Calculated properties

tetragonal CaCuSr<sub>2</sub> in P4mm, in the unit cell of Sr<sub>2</sub>CaAu by HISS (remark: doubtful) => mean density of states in a window of roughly ±0.2 eV centred on E<sub>F</sub> 0.865 states/eV per atom, mean Fermi speed 3.039 10⁵ m/s
WPd4 in I4/m by hybrid DFT (HSE06) => mean density of states in a window of roughly ±0.2 eV centred on E<sub>F</sub> 0.535 states/eV per atom